Calculated properties

We ran PET-OMat-S (machine-learned potential) on trigonal AgNiPdSn in P3m1, no. 156 and found that its volume is 19.0 Å³ per atom.

We ran HSE06@PBE on rhombohedral LiAgTa2O6 in R32, no. 155 (superlattice with 1/1 periodicity) and found that its calculated band gap is 3.94 eV.

We ran DFT (PBE) on cubic CsInCl3 in Fm-3m, no. 225 and found that its volume is 34.9 Å³ per atom.

When orthorhombic Sb3AlAs4 in Pmm2, no. 25 is calculated with DFT (LDA), the density of states within about 0.4 eV of the Fermi level is 0.270 states/eV per atom.

When an isolated sheet of InGaS2 (double layer, interlayer rotation 180°, S at the In top site) is calculated with HSE06@PBE, the calculated smallest direct gap is 2.326 eV.

When an isolated sheet of ZrAsBr is calculated with DFT (LDA) (remark: doubtful), the ionization potential is 5.47 eV.

We ran DFT (LDA) on an isolated sheet of GeSc2Se2Te2 (double layer, interlayer rotation 180°, Se at the Te top site) and found that its binding energy of the two layers is 0.126 J/m².

When rhombohedral InSc2AlO6 in R3, no. 146 is calculated with hybrid DFT (HSE06), the calculated band gap is 5.72 eV.

We ran DFT (PBE) on YLuO3 in P-3m1 (4 + 4 superlattice) and found that its density is 7.839 g/cm³, its mean distance to the nearest neighbour is 2.249 Å, its lattice constant a is 3.618 Å, its lattice constant c is 23.31 Å, its mean distance from Y to its 7 nearest neighbours is 2.372 Å and its mean distance from Lu to its 7 nearest neighbours is 2.335 Å.

When monoclinic HfTiGe2Si2 in P2, no. 3 (superlattice with 2/2 periodicity) is calculated with DFT (LDA), the density of states within about 0.4 eV of the Fermi level is 0.349 states/eV per atom.

When tetragonal La2ScAlO6 in P4/mmm, no. 123 (superlattice with 2/2 periodicity) is calculated with HSEsol, the calculated band gap is 4.25 eV.

We ran DFT (PBEsol) on Cd3SSe2 in Imm2 and found that its volume is 27.0 Å³ per atom.